Calculated properties

formula, system, functional, remark, isotropic component of the aluminum-27 hyperfine interaction [MHz], ²⁷Al anisotropic hyperfine constant b (A∥ = a + 2b) [MHz]
w-AlN, "Ca_Al–Sc_Al center, charge 0, spin 1/2, about C1 symmetry, nucleus: Al with 4 N at 1.85 to 1.93 Å, 1.93 Å from the atom with the most spin", r2SCAN on HSE06 geometries, the isotropic part lacks core polarization, -20.2, 0.71